| Crystal | Symmetry | System | Theory | Result |
|---|---|---|---|---|
| Al9Nb2Ti | Fmmm, orthorhombic | neutral vacancy on the Nb sublattice (V_Nb), 36 atoms/cell | DFT-HSE06 | density of electronic states g(E) within roughly 0.4 eV on either side of the Fermi level 0.250 states/eV per atom |
| Al3Pt2 | P-3m1, trigonal | Ga-on-Pt substitution (Ga_Pt), on 1 of 18 sublattice sites | DFT-r2SCAN | density of electronic states g(E) within roughly 0.4 eV on either side of the Fermi level 0.149 states/eV per atom |
| AgGa4Ir3La2 | P-4m2, tetragonal | neutral native Ir interstitial (Ir_i), 30 atoms/cell | DFT-HSE06 | density of electronic states g(E) within roughly 0.4 eV on either side of the Fermi level 0.463 states/eV per atom |
| Al8Hf3W | R3m, rhombohedral | Pb-on-Al substitution (Pb_Al) (site 2 of 4), on 1 of 32 sublattice sites | optB88-vdW | density of electronic states g(E) within roughly 0.4 eV on either side of the Fermi level 0.502 states/eV per atom |
| A15 Nb3Si | Pm-3n | Ni substituting for Nb, 1 in 24 | DFT-HSE06 | density of electronic states g(E) within roughly 0.4 eV on either side of the Fermi level 0.697 states/eV per atom |
| CaFe4Si4Zr | P4/mmm, tetragonal | neutral Zr on the Fe site (Zr_Fe), 40 atoms/cell | DFT-PBEsol | density of electronic states g(E) within roughly 0.4 eV on either side of the Fermi level 0.934 states/eV per atom; largest single-site spin moment (m_max) 0.023 μ_B; spin polarization near the Fermi level -0.52 % |
| GeSi7W4 | P4mm, tetragonal | - | DFT-PBEsol | density of electronic states g(E) within roughly 0.4 eV on either side of the Fermi level 0.147 states/eV per atom |
| La2Rh4Sb3Zr | P-4m2, tetragonal | Bi-on-Sb substitution (Bi_Sb) (5-fold site), on 1 of 9 sublattice sites | DFT-r2SCAN | density of electronic states g(E) within roughly 0.4 eV on either side of the Fermi level 0.694 states/eV per atom |
| C2HfTa | R-3m, rhombohedral | W-on-Ta substitution (W_Ta), on 1 of 7 sublattice sites | DFT (LDA) | density of electronic states g(E) within roughly 0.4 eV on either side of the Fermi level 0.286 states/eV per atom |
| Cu2STe | P4mm, tetragonal | Br-on-S substitution (Br_S), x_Br = 25% | DFT (LDA) | density of electronic states g(E) within roughly 0.4 eV on either side of the Fermi level 0.549 states/eV per atom |
| MoN2Nb | P-6m2, hexagonal | - | DFT-r2SCAN | density of electronic states g(E) within roughly 0.4 eV on either side of the Fermi level 0.432 states/eV per atom |
| S3Se5Ta2W2 | P3m1, trigonal | neutral vacancy on the Se sublattice (V_Se) (site 1 of 5), 48 atoms/cell | rVV10 | density of electronic states g(E) within roughly 0.4 eV on either side of the Fermi level 0.399 states/eV per atom |